Computed values

We ran r2SCAN meta-GGA on HfCr2N in Amm2 (remark: doubtful) and found that its DOS within ~0.4 eV of EF is 0.723 states/eV per atom, its spin polarization near EF is 12.68 %, its maximum local spin moment is 3.100 Bohr magnetons and its configurational energy (Cmmm ordering taken as zero) is 39.47 meV/atom.
When HfInS₂ in R-3m is calculated with PET-OMat-S (machine-learned potential), the formation enthalpy is -1.16 eV per atom.
We ran r2SCAN meta-GGA on YRh2Al2 in I4/mmm and found that its formation enthalpy is -0.92 eV per atom.
We ran DFT (PBEsol) on Ga₃Zr₂ in Cmcm and found that its DOS within ~0.2 eV of EF is 0.428 states/eV per atom.
We ran SevenNet-0 (machine-learned potential) on Cu₂DyLaSi₂ in P-3m1 and found that its mean atomic volume is 19.9 Å^3/atom.
We ran r2SCAN meta-GGA on AuCuIn₂Se₂Te₂ in C2 and found that its computed band gap is 0.00 eV.
We ran PBEsol+SOC on Np2Ni2In in P4/mbm (+1.2% uniaxial strain along [110]) (remark: not the ground state) and found that its DOS within ~0.2 eV of EF is 2.520 states/eV per atom, its maximum local spin moment is 2.981 Bohr magnetons and its maximum magnitude of the site-projected orbital moment is 2.966 Bohr magnetons.
When ZnCd3SeTe3 in Amm2 is calculated with PET-MAD-S 1.6 (machine-learned potential), the formation enthalpy is -0.63 eV per atom.
We ran HSE06+D3 on C7H3ClN2O2 in P-1 (remark: doubtful) and found that its directionally averaged hole effective mass (harmonic mean) is 3.224 m₀.
We ran r2SCAN meta-GGA on K7In5Sb4O16 in P2 (remark: doubtful) and found that its average high-frequency dielectric constant is 5.359 and its directionally averaged long-wavelength refractive index is 2.315.
When YSeF in P63/mmc (on the lattice of YSF) is calculated with DFT (PBEsol), the directionally averaged hole effective mass (harmonic mean) is 0.409 m₀.
When Rb3RhO4 in I4/mmm is calculated with DFT (PBEsol), the magnetic moment is 0.25 Bohr magnetons per atom.
When ScTi3P2 in I4mm is calculated with DFT (PBEsol), the mean atomic volume is 15.1 Å^3/atom.
When CaCoIrSi₂ in F222 (I-4m2 order) is calculated with MACE-MPA-0 (machine-learned potential), the mean atomic volume is 16.0 Å^3/atom.
When Au₃Ca₂Co in C2/m is calculated with DFT-LDA, the DOS within ~0.4 eV of EF is 0.914 states/eV per atom and the maximum local spin moment is 0.674 Bohr magnetons.
When Li₇Pt in Fm-3m is calculated with SevenNet-l3i5 (machine-learned potential), the formation enthalpy is -0.16 eV per atom.
When In₃Mn₂Ni in P4/mmm is calculated with BLYP (remark: doubtful: it includes the strain energy of another functional's geometry), the formation enthalpy is 0.26 eV per atom.
We ran rSCAN on InMgNiPd in F-43m and found that its DOS within ~0.2 eV of EF is 0.474 states/eV per atom and its mean Fermi speed is 7.435 10⁵ m/s.
When Al₃As₂B₂P₃ in R3m is calculated with HSE06 hybrid DFT, the computed band gap is 1.24 eV.
We ran HSE06 hybrid DFT on Pb4SnSe5 in R-3m (at 1.5 GPa) and found that its a-axis length is 4.297 Å, its unit-cell edge length c is 52.71 Å, its ρ is 7.935 g/cc, its avg. NN distance rNN is 3.033 Å, its min. Sn–1NN distance is 2.993 Å and its longest Sn bond length in the first coordination shell is 2.993 Å.
When Co₇Ir₂Y₃ in R-3m is calculated with SevenNet-0 (machine-learned potential) (remark: doubtful: the cell is unstable against strain in DFT), the bulk modulus B is 125 GPa.
When Al₅LaPd in P4/mmm is calculated with r2SCAN meta-GGA, the bulk modulus B is 85 GPa.
We ran r²SCAN+D3(BJ) on Ag₂Mo in Immm and found that its mean atomic volume is 16.3 Å^3/atom.
When SSe₃TaW in P-3m1 is calculated with HSE06+D3(BJ), the bulk modulus B is 69 GPa.